Calculated properties

At the DFT (r2SCAN) level, YNb₂Fe₂ (I4/mmm, No. 139) shows a small-sphere absorption in water over the 400–700 nm range of 9.8 μm²/μm³ and a small-sphere absorption in water over the 700–1350 nm range of 4.2 μm²/μm³.